Relaxed structures from a DFT study of these cases:
- H2 adsorbed on AlN(0001), with NH2 on three in four of the top Al atoms and NH3 on the rest, carrying the product of N-H* + MoO2(acac)2 → N-MoO(OH)(acac)2*
- the reaction MoO(OH)(acac)2* + H2 → MoHO(OH)(acac)* + Hacac on AlN(0001), with NH2 on three in four of the top Al atoms and NH3 on the rest, carrying the product of N-H* + MoO2(acac)2 → N-MoO(OH)(acac)2*
- the reaction MoO(OH)(acac)2* + H2 → (MoO(OH)(acac)2·H2)* (with its H-H bond parted) on AlN(0001), with NH2 on three in four of the top Al atoms and NH3 on the rest, carrying the product of N-H* + MoO2(acac)2 → N-MoO(OH)(acac)2*
- the reaction MoO(OH)(acac)2* + H2 → MoHO(acac)2* + H2O on AlN(0001), with NH2 on three in four of the top Al atoms and NH3 on the rest, carrying the product of N-H* + MoO2(acac)2 → N-MoO(OH)(acac)2*

They can include metastable forms and reference structures, such as a clean host or a free molecule. Learned potentials proposed many of the starting structures, and made any amorphous part.

A slab (Al48C10H50MoN60O6), relaxed in r2SCAN+rVV10 with the first 57 atoms held:
175
Lattice="10.7517 0 0 -5.3759 9.3113 0 0 0 32.5" pbc="T T F"
H 1.787 0.009 6
H -0.886 1.552 6
H 1.786 3.095 6
H 7.163 3.113 6
H 4.49 4.656 6
H 1.787 6.216 6
H 7.163 6.199 6
H -0.885 7.759 6
H 1.787 9.303 6
N 7.169 0.002 7.022
N 4.48 1.552 7.023
N 9.854 1.552 7.022
N 1.793 3.106 7.022
N 7.169 3.103 7.022
N -0.896 4.656 7.023
N 4.478 4.656 7.022
N -3.583 6.209 7.023
N 1.793 6.206 7.022
N -0.897 7.76 7.023
N 4.48 7.759 7.023
N -3.583 9.31 7.023
Al 3.621 0.063 7.587
Al 0.896 1.552 7.617
Al 6.199 1.552 7.587
Al 3.62 3.04 7.587
Al -1.755 3.167 7.587
Al 0.823 4.656 7.587
Al 6.272 4.656 7.617
Al -1.755 6.144 7.587
Al 3.62 6.271 7.587
Al 0.896 7.76 7.617
Al 6.199 7.759 7.587
Al 3.621 9.248 7.587
N 3.584 0 9.482
N 8.96 0 9.482
N 0.896 1.552 9.482
N 6.272 1.552 9.482
N -1.792 3.104 9.482
N 3.584 3.104 9.482
N 0.896 4.656 9.482
N 6.272 4.656 9.482
N -1.792 6.208 9.482
N 3.584 6.208 9.482
N -4.48 7.759 9.482
N 0.896 7.759 9.482
Al 1.792 0 10.07
Al 7.168 0 10.07
Al -0.896 1.552 10.07
Al 4.48 1.552 10.07
Al 1.792 3.104 10.07
Al 7.168 3.104 10.07
Al -0.896 4.656 10.07
Al 4.48 4.656 10.07
Al -3.584 6.208 10.07
Al 1.792 6.208 10.07
Al -0.896 7.759 10.07
Al 4.48 7.759 10.07
N 1.792 0.003 11.945
N 1.792 3.099 11.946
N -0.897 4.657 11.946
N 4.481 4.654 11.945
N 7.163 6.206 11.944
N -0.887 7.764 11.95
N 4.487 1.55 11.96
N 9.856 1.546 11.96
N 7.16 3.102 11.956
N 1.787 6.214 11.951
N 4.477 7.765 11.961
N 1.796 9.31 11.953
Al 8.955 3.107 12.549
Al 0.902 1.549 12.567
Al 6.279 1.539 12.585
Al 3.586 3.104 12.563
Al 0.898 4.654 12.551
Al 6.266 4.659 12.575
Al -1.794 6.216 12.551
Al 3.582 6.202 12.561
Al -4.476 7.762 12.56
Al 0.901 7.77 12.591
Al -1.794 9.309 12.567
Al 3.573 9.309 12.585
N 3.57 0.002 14.446
N 0.894 1.553 14.445
N -1.792 3.112 14.427
N 3.584 3.096 14.443
N 0.89 4.643 14.427
N 6.265 4.662 14.447
N -1.794 6.219 14.419
N 3.582 6.2 14.432
N -4.476 7.766 14.437
N 8.952 0.002 14.503
N 6.285 1.527 14.483
N 0.911 7.78 14.469
Al 4.481 1.542 15.008
Al -0.894 1.567 14.998
Al -0.896 4.675 14.981
Al 1.778 6.19 15.05
Al 4.486 7.742 15
Al 1.78 0.007 15.08
Al 1.793 3.105 15.055
Al 7.162 3.115 15.052
Al 4.478 4.648 15.088
Al -3.585 6.21 15.057
Al -0.889 7.768 15.069
Al 1.788 9.3 15.195
N 1.781 0.088 16.934
N 4.461 1.582 16.948
N -0.872 1.855 16.904
N 1.624 3.128 16.9
N 7.238 3.223 16.881
N 4.497 4.502 16.936
N -1.037 4.826 16.902
N 1.831 6.206 16.856
N 7.076 6.29 16.918
N 4.541 7.556 16.918
N -0.964 7.72 16.897
H 0.025 2.387 17.085
H -1.087 5.85 17.105
H 5.472 7.105 17.118
N 1.867 9.301 17.128
H 9.108 2.473 17.157
H 4.462 2.585 17.233
H -1.941 4.396 17.169
H 3.8 6.898 17.193
H 1.908 7.159 17.19
H 3.61 1.101 17.27
H 6.384 3.61 17.271
H 1.788 4.036 17.317
H 3.604 4.764 17.344
H -2.867 6.778 17.297
H 1.17 0.733 17.413
H 5.258 1.116 17.383
H 7.327 2.372 17.422
H 5.174 5.07 17.43
H 7.113 5.378 17.359
H -0.105 7.731 17.43
H -1.581 8.37 17.366
H -3.689 8.521 17.429
H 2.159 2.476 17.456
H -0.326 4.457 17.532
H 4.444 8.37 17.53
H 9.808 1.09 17.593
H 1.253 5.785 17.573
Mo 2.161 9.298 18.878
O 9.271 0.183 18.973
O 6.925 1.773 19.251
O 0.474 5.123 19.299
O 2.308 7.319 19.311
O 0.14 8.755 19.408
H -1.581 6.674 19.58
H 5.031 7.176 19.651
H -2.365 8.252 19.721
H 0.429 2.671 19.888
C 1.381 4.596 19.964
C 3.032 6.508 20.015
H 7.012 1.937 20.198
C -1.704 7.546 20.229
C 2.629 5.217 20.3
C -0.352 8.164 20.424
H 2.095 2.622 20.544
C 1.167 3.194 20.497
C 4.37 6.985 20.501
H 3.325 4.618 20.871
H 4.266 7.939 21.018
H 4.836 6.246 21.149
O 7.585 0.037 21.158
H -2.154 7.23 21.168
H 0.77 3.258 21.515
C 0.276 8.078 21.668
C 1.492 8.703 21.979
H -0.239 7.549 22.457
H 2.937 8.031 23.382
C 2.018 8.624 23.386
H 7.664 0.312 23.73
H 1.309 8.173 24.077

A slab (Al48C10H50MoN60O5), relaxed in r2SCAN+rVV10 with the first 57 atoms held:
174
Lattice="10.7517 0 0 -5.3759 9.3113 0 0 0 32.5" pbc="T T F"
H 1.787 0.009 6
H -0.886 1.552 6
H 1.786 3.095 6
H 7.163 3.113 6
H 4.49 4.656 6
H 1.787 6.216 6
H 7.163 6.199 6
H -0.885 7.759 6
H 1.787 9.303 6
N 7.169 0.002 7.022
N 4.48 1.552 7.023
N 9.854 1.552 7.022
N 1.793 3.106 7.022
N 7.169 3.103 7.022
N -0.896 4.656 7.023
N 4.478 4.656 7.022
N -3.583 6.209 7.023
N 1.793 6.206 7.022
N -0.897 7.76 7.023
N 4.48 7.759 7.023
N -3.583 9.31 7.023
Al 3.621 0.063 7.587
Al 0.896 1.552 7.617
Al 6.199 1.552 7.587
Al 3.62 3.04 7.587
Al -1.755 3.167 7.587
Al 0.823 4.656 7.587
Al 6.272 4.656 7.617
Al -1.755 6.144 7.587
Al 3.62 6.271 7.587
Al 0.896 7.76 7.617
Al 6.199 7.759 7.587
Al 3.621 9.248 7.587
N 3.584 0 9.482
N 8.96 0 9.482
N 0.896 1.552 9.482
N 6.272 1.552 9.482
N -1.792 3.104 9.482
N 3.584 3.104 9.482
N 0.896 4.656 9.482
N 6.272 4.656 9.482
N -1.792 6.208 9.482
N 3.584 6.208 9.482
N -4.48 7.759 9.482
N 0.896 7.759 9.482
Al 1.792 0 10.07
Al 7.168 0 10.07
Al -0.896 1.552 10.07
Al 4.48 1.552 10.07
Al 1.792 3.104 10.07
Al 7.168 3.104 10.07
Al -0.896 4.656 10.07
Al 4.48 4.656 10.07
Al -3.584 6.208 10.07
Al 1.792 6.208 10.07
Al -0.896 7.759 10.07
Al 4.48 7.759 10.07
N 1.792 0.003 11.945
N 1.792 3.1 11.947
N -0.897 4.657 11.948
N 4.482 4.654 11.945
N 7.163 6.205 11.945
N -0.887 7.764 11.95
N 4.486 1.549 11.96
N 9.856 1.548 11.96
N 7.16 3.103 11.955
N 1.787 6.214 11.951
N 4.477 7.763 11.96
N 1.796 9.309 11.953
Al 6.279 1.541 12.58
Al 0.902 1.55 12.566
Al 3.586 3.105 12.562
Al 8.954 3.108 12.551
Al 0.898 4.656 12.555
Al 6.267 4.658 12.577
Al -1.794 6.216 12.552
Al 3.581 6.201 12.563
Al -4.475 7.761 12.56
Al 0.901 7.768 12.592
Al -1.794 9.307 12.566
Al 3.575 9.309 12.582
N 3.57 0 14.446
N 0.895 1.554 14.443
N -1.795 3.113 14.429
N 3.584 3.096 14.441
N 0.891 4.647 14.434
N -1.794 6.219 14.421
N 3.581 6.199 14.435
N -4.476 7.765 14.436
N 8.956 0.002 14.496
N 6.284 1.532 14.475
N 6.265 4.66 14.451
N 0.91 7.776 14.471
Al 4.482 1.542 15.001
Al -0.895 1.568 14.995
Al -0.897 4.674 14.986
Al 4.486 7.742 14.997
Al 1.779 0.007 15.078
Al 1.794 3.106 15.055
Al 7.16 3.114 15.06
Al 4.477 4.646 15.09
Al -3.585 6.209 15.058
Al 1.781 6.192 15.065
Al -0.89 7.766 15.074
Al 1.788 9.305 15.178
N 1.776 0.089 16.933
N 4.453 1.574 16.938
N -0.871 1.86 16.897
N 1.628 3.123 16.897
N 7.226 3.197 16.9
N 4.497 4.495 16.938
N -1.045 4.822 16.904
N 1.843 6.217 16.878
N 7.074 6.282 16.919
N 4.545 7.552 16.917
N -0.97 7.714 16.904
H 0.025 2.395 17.079
H -1.099 5.845 17.11
H 5.474 7.097 17.12
N 1.874 9.3 17.093
H 3.594 1.1 17.25
H 9.104 2.47 17.158
H 4.458 2.576 17.226
H -1.947 4.393 17.174
H 3.795 6.904 17.195
H 1.884 7.176 17.204
H 6.367 3.585 17.278
H 1.77 4.024 17.334
H 3.601 4.752 17.346
H -2.869 6.768 17.301
H 1.161 0.729 17.412
H 5.238 1.09 17.379
H 7.292 2.312 17.396
H 5.168 5.072 17.429
H 7.104 5.371 17.362
H -0.109 7.73 17.433
H -1.581 8.375 17.365
H -3.684 8.521 17.428
H 2.156 2.465 17.453
H 4.456 8.376 17.511
H 9.816 1.095 17.583
H -0.342 4.461 17.55
H 1.269 5.781 17.59
Mo 2.168 9.267 18.841
O 9.258 0.216 18.965
H 7.132 1.61 19.058
O 0.438 5.028 19.265
O 0.109 9.066 19.331
O 2.129 7.319 19.475
H -2.466 8.896 19.576
H -1.834 7.253 19.654
H 4.856 7.243 19.816
H 0.254 2.658 20.048
C 1.323 4.527 19.978
C 2.879 6.504 20.149
H 2.028 2.497 20.192
C -1.898 8.2 20.198
C 2.524 5.191 20.389
C -0.504 8.713 20.401
C 1.157 3.101 20.464
C 4.195 7.016 20.658
H 3.225 4.605 20.971
O 7.566 0.243 21.085
H -2.421 8.037 21.138
H 4.053 7.957 21.19
H 4.683 6.283 21.297
H 1.096 3.082 21.556
C 0.036 8.776 21.677
C 1.343 9.226 21.954
H -0.591 8.484 22.507
C 7.172 0.003 23.387
H 7.615 0.984 23.562
H 2.583 8.574 23.552
H 0.989 9.139 24.095

A slab (Al48C10H50MoN60O6), relaxed in r2SCAN+rVV10 with the first 57 atoms held:
175
Lattice="10.7517 0 0 -5.3759 9.3113 0 0 0 32.5" pbc="T T F"
H 1.787 0.009 6
H -0.886 1.552 6
H 1.786 3.095 6
H 7.163 3.113 6
H 4.49 4.656 6
H 1.787 6.216 6
H 7.163 6.199 6
H -0.885 7.759 6
H 1.787 9.303 6
N 7.169 0.002 7.022
N 4.48 1.552 7.023
N 9.854 1.552 7.022
N 1.793 3.106 7.022
N 7.169 3.103 7.022
N -0.896 4.656 7.023
N 4.478 4.656 7.022
N -3.583 6.209 7.023
N 1.793 6.206 7.022
N -0.897 7.76 7.023
N 4.48 7.759 7.023
N -3.583 9.31 7.023
Al 3.621 0.063 7.587
Al 0.896 1.552 7.617
Al 6.199 1.552 7.587
Al 3.62 3.04 7.587
Al -1.755 3.167 7.587
Al 0.823 4.656 7.587
Al 6.272 4.656 7.617
Al -1.755 6.144 7.587
Al 3.62 6.271 7.587
Al 0.896 7.76 7.617
Al 6.199 7.759 7.587
Al 3.621 9.248 7.587
N 3.584 0 9.482
N 8.96 0 9.482
N 0.896 1.552 9.482
N 6.272 1.552 9.482
N -1.792 3.104 9.482
N 3.584 3.104 9.482
N 0.896 4.656 9.482
N 6.272 4.656 9.482
N -1.792 6.208 9.482
N 3.584 6.208 9.482
N -4.48 7.759 9.482
N 0.896 7.759 9.482
Al 1.792 0 10.07
Al 7.168 0 10.07
Al -0.896 1.552 10.07
Al 4.48 1.552 10.07
Al 1.792 3.104 10.07
Al 7.168 3.104 10.07
Al -0.896 4.656 10.07
Al 4.48 4.656 10.07
Al -3.584 6.208 10.07
Al 1.792 6.208 10.07
Al -0.896 7.759 10.07
Al 4.48 7.759 10.07
N 1.788 0.003 11.941
N 1.792 3.103 11.945
N -0.895 4.656 11.947
N 4.481 4.657 11.949
N 7.161 6.204 11.944
N -0.885 7.763 11.948
N 9.854 1.546 11.96
N 4.489 1.553 11.959
N 7.162 3.102 11.955
N 1.79 6.215 11.955
N 4.476 7.762 11.963
N 1.795 9.305 11.954
Al -1.797 6.215 12.543
Al -1.796 9.309 12.548
Al 6.285 1.538 12.583
Al 0.901 1.554 12.562
Al 3.584 3.108 12.562
Al 8.956 3.107 12.551
Al 0.9 4.658 12.559
Al 6.267 4.655 12.577
Al 3.581 6.203 12.572
Al -4.477 7.76 12.562
Al 0.903 7.767 12.599
Al 3.573 9.307 12.586
N 3.565 0.003 14.416
N 0.896 1.561 14.435
N -1.789 3.113 14.433
N 3.583 3.099 14.443
N 0.894 4.656 14.435
N -1.799 6.22 14.409
N -4.476 7.762 14.439
N 8.954 -0.001 14.497
N 6.294 1.525 14.477
N 6.267 4.653 14.452
N 3.584 6.199 14.456
N 0.906 7.774 14.487
Al 4.48 1.536 14.967
Al -0.889 1.562 14.996
Al -0.898 4.682 14.968
Al 4.481 7.743 15.015
Al -0.901 7.774 15.045
Al 1.779 0.011 15.057
Al 1.794 3.106 15.069
Al 7.167 3.109 15.066
Al 4.483 4.644 15.093
Al 1.791 6.206 15.088
Al 7.166 6.203 15.055
Al 1.799 9.297 15.214
N 1.655 0.101 16.887
N 4.534 1.553 16.881
N -0.871 1.853 16.899
N 7.276 3.146 16.916
N 1.627 3.188 16.915
N 4.504 4.5 16.929
N -0.991 4.861 16.905
N 1.762 6.101 16.918
N 7.052 6.217 16.909
N -1.036 7.728 16.866
N 4.682 7.755 16.922
N 7.286 0.033 17.127
H 0.034 2.362 17.089
H 9.105 2.481 17.134
H -1.071 5.893 17.094
H 5.462 7.077 17.117
H 4.616 2.533 17.201
H 1.646 4.191 17.152
H -1.844 4.391 17.238
H -1.783 8.315 17.219
H 5.142 8.64 17.154
H 5.34 1.056 17.261
H 7.292 2.212 17.32
H 6.434 3.552 17.318
H 7.067 5.3 17.338
H 1.601 0.955 17.419
H 3.726 1.157 17.356
H 3.613 4.358 17.383
H -0.176 4.512 17.403
H 2.652 6.178 17.388
H -2.939 6.72 17.354
H 1.14 6.709 17.431
H 5.035 5.137 17.508
H -0.276 7.904 17.516
H -3.626 8.64 17.529
H 9.79 1.111 17.595
H 2.233 2.735 17.594
H 3.928 7.607 17.604
Mo 1.835 9.138 18.897
O 3.045 7.585 19.163
O 0.456 8.155 19.154
O 9.141 0.709 19.339
O 6.358 1.611 19.29
O 3.468 2.176 19.351
H 1.111 0.243 19.538
H 0.643 1.935 19.537
H 2.275 4.51 19.476
H 2.527 6.852 19.511
H 8.405 3.229 19.665
C 3.888 3.177 19.944
C 6.377 2.686 20.014
C 0.597 1.012 20.119
C 5.255 3.437 20.297
C 2.88 4.244 20.348
C 9.928 0.599 20.352
C 7.711 3.159 20.506
H 3.343 5.139 20.764
H 5.437 4.348 20.853
H 1.152 1.148 21.044
H 7.635 4.124 21
H 2.194 3.823 21.087
H 8.131 2.43 21.202
O 1.872 9.17 21.18
C 9.548 0.157 21.609
C 2.845 9.149 21.97
H 10.309 0.12 22.376
H 2.163 7.758 23.422
C 2.542 8.782 23.398
H 7.117 0.112 23.769
H 3.41 8.86 24.049

A slab (Al48C5H44MoN60O4), relaxed in r2SCAN+rVV10 with the first 57 atoms held:
162
Lattice="10.7517 0 0 -5.3759 9.3113 0 0 0 32.5" pbc="T T F"
H 1.787 0.009 6
H -0.886 1.552 6
H 1.786 3.095 6
H 7.163 3.113 6
H 4.49 4.656 6
H 1.787 6.216 6
H 7.163 6.199 6
H -0.885 7.759 6
H 1.787 9.303 6
N 7.169 0.002 7.022
N 4.48 1.552 7.023
N 9.854 1.552 7.022
N 1.793 3.106 7.022
N 7.169 3.103 7.022
N -0.896 4.656 7.023
N 4.478 4.656 7.022
N -3.583 6.209 7.023
N 1.793 6.206 7.022
N -0.897 7.76 7.023
N 4.48 7.759 7.023
N -3.583 9.31 7.023
Al 3.621 0.063 7.587
Al 0.896 1.552 7.617
Al 6.199 1.552 7.587
Al 3.62 3.04 7.587
Al -1.755 3.167 7.587
Al 0.823 4.656 7.587
Al 6.272 4.656 7.617
Al -1.755 6.144 7.587
Al 3.62 6.271 7.587
Al 0.896 7.76 7.617
Al 6.199 7.759 7.587
Al 3.621 9.248 7.587
N 3.584 0 9.482
N 8.96 0 9.482
N 0.896 1.552 9.482
N 6.272 1.552 9.482
N -1.792 3.104 9.482
N 3.584 3.104 9.482
N 0.896 4.656 9.482
N 6.272 4.656 9.482
N -1.792 6.208 9.482
N 3.584 6.208 9.482
N -4.48 7.759 9.482
N 0.896 7.759 9.482
Al 1.792 0 10.07
Al 7.168 0 10.07
Al -0.896 1.552 10.07
Al 4.48 1.552 10.07
Al 1.792 3.104 10.07
Al 7.168 3.104 10.07
Al -0.896 4.656 10.07
Al 4.48 4.656 10.07
Al -3.584 6.208 10.07
Al 1.792 6.208 10.07
Al -0.896 7.759 10.07
Al 4.48 7.759 10.07
N 1.793 0.002 11.943
N 1.791 3.102 11.943
N 4.482 4.654 11.944
N 7.164 6.205 11.944
N 9.856 1.547 11.958
N 4.484 1.552 11.961
N 7.164 3.102 11.951
N -0.895 4.659 11.952
N 1.788 6.217 11.954
N -0.884 7.763 11.954
N 4.476 7.76 11.957
N 1.788 9.304 11.955
Al 8.955 3.108 12.548
Al 6.281 1.543 12.58
Al 0.905 1.552 12.56
Al 3.582 3.109 12.561
Al 0.904 4.659 12.559
Al 6.269 4.655 12.573
Al -1.795 6.218 12.554
Al 3.581 6.199 12.566
Al -4.478 7.76 12.555
Al 0.9 7.763 12.613
Al -1.794 9.307 12.564
Al 3.569 9.306 12.571
N 3.571 0.002 14.446
N 0.9 1.55 14.435
N -1.786 3.111 14.431
N 3.572 3.102 14.44
N 0.903 4.653 14.436
N 6.272 4.654 14.441
N -1.798 6.221 14.426
N 3.589 6.194 14.439
N -4.481 7.765 14.43
N 8.947 0.003 14.47
N 6.284 1.538 14.471
N 0.903 7.766 14.511
Al -0.89 1.567 14.964
Al 4.482 1.555 14.972
Al -0.89 4.676 14.964
Al 4.479 7.753 14.983
Al 1.782 3.099 15.072
Al 7.172 3.112 15.078
Al 4.487 4.637 15.081
Al 1.802 6.199 15.108
Al 7.161 6.206 15.054
Al -0.901 7.765 15.092
Al -3.595 9.306 15.065
Al 7.165 0.001 15.193
N 9.847 1.436 16.885
N 4.424 1.469 16.903
N 1.793 2.988 16.923
N 7.269 3.246 16.904
N 4.505 4.443 16.901
N -0.974 4.761 16.893
N 1.86 6.104 16.923
N 7.013 6.205 16.905
N 4.484 7.559 16.889
N -0.969 7.716 16.921
N -3.808 9.277 16.912
N 7.301 0.094 17.077
H -0.059 0.868 17.127
H 8.999 0.896 17.138
H -1.017 5.772 17.14
H 3.633 7.013 17.093
H 5.331 6.985 17.103
H 4.407 0.483 17.186
H 3.576 1.962 17.217
H -1.848 4.282 17.192
H 7.034 5.247 17.242
H 6.356 3.531 17.258
H -0.149 4.378 17.343
H -3.949 8.367 17.332
H 5.23 1.881 17.368
H 1.282 2.283 17.429
H 1.744 3.858 17.44
H 3.767 3.933 17.363
H 2.576 5.564 17.387
H -2.98 6.658 17.396
H -1.79 8.048 17.408
H 2.154 0.49 17.544
H -0.937 2.246 17.494
H 7.556 2.466 17.481
H 4.93 5.077 17.56
H 1.382 6.668 17.613
H -0.194 7.782 17.576
H 4.469 8.299 17.595
Mo 1.892 9.212 18.849
H 6.027 1.078 19.106
O 0.873 7.849 19.101
H 7.921 4.56 19.241
O 3.755 8.709 19.245
O 8.267 1.885 19.346
H -1.23 4.131 19.834
C -2.293 4.122 20.086
H 4.061 9.132 20.053
C 7.988 2.709 20.283
H -2.452 4.741 20.967
O 7.205 0.053 21.096
C 7.32 2.38 21.461
C 7.035 1.055 21.839
H 7.147 3.166 22.181
H 5.604 0.219 23.17
C 6.542 0.775 23.232
H 7.26 0.127 23.74
H 6.395 1.679 23.818
